We ran r2SCAN on an O atom (neighbours Zn at 1.88 Å (which has 4 O), In at 2.18 Å (6 O), In at 2.18 Å (6 O), In at 2.27 Å (6 O); 2.42 Å from the defect) with the most spin in its sphere at interstitial H (charge 0; as H on metal; nearest metals Zn at 1.7 Å, In at 1.8 Å, Zn at 2.7 Å, Ga at 3.3 Å and In at 3.4 Å) in amorphous indium gallium zinc oxide with an atomic ratio of In:Ga:Zn = 1:1:2 (remark: a learned potential made the glass; the structure isn't a minimum in HSE06; this form is never the stable one in HSE06) and found that its isotropic ¹⁷O hyperfine coupling is -26.0 MHz, its principal ¹⁷O hyperfine value (smallest in size) is 9.0 MHz, its principal ¹⁷O hyperfine value (middle in size) is 10.0 MHz and its principal ¹⁷O hyperfine value (largest in size) is -96.0 MHz.
When the reaction Cl* + Ge2H6 → H* + GeH2(GeH3)Cl on Si0.5Ge0.5(100)-(2×1), with one Cl on each dimer atom (1.22 nm² cell, gas at 10 Pa) is calculated with transition-state theory on HSE06-D3(BJ)//r²SCAN+rVV10 (remark: r2SCAN+rVV10 missed its lab check on sticking probabilities; a lower path may exist; a lower, reacted state exists; one random arrangement of the alloy), the log10 of the net rate per site in s⁻¹, ignoring competing reactions (150 °C) is -12.8, the log10 of the net rate per site in s⁻¹, ignoring competing reactions (250 °C) is -10.3, the log10 of the net rate per site in s⁻¹, ignoring competing reactions (350 °C) is -8.6 and the log10 of the net rate per site in s⁻¹, ignoring competing reactions (450 °C) is -7.3.